ordered Ba0.5Sr0.5Cl2 (P4/mmm, no. 123); HSE06 hybrid DFT (remark: doubtful: it includes the strain energy of another functional's geometry); E_mix (ref. SrCl2 and BaCl2, both Fm-3m) 7.753 meV/atom